Calculated properties

ScMoSi in P4/nmm by r²SCAN → density 5.43 g/cm³, energy above competing phases 74 meV/atom, cohesive energy 5.36 eV/atom, states at Fermi level 0.68 per eV per atom
TlAc$_{3}$O$_{6}$ in Cmc2$_{1}$ by r²SCAN → lattice thermal conductivity in its best direction at 300 K by the Boltzmann equation in r2SCAN 3.70 W/(m K)
Ca2HfN2 in P-3m1 by r2SCAN+rVV10 → volume 17 Å³ per atom
Cu$_{2}$ZrTe$_{3}$ in C2/m, wavelength: 633, thickness: 10 by GGA-PBEsol → mean ε2 of the transitions between bands from 800 to 2500 nm 9.4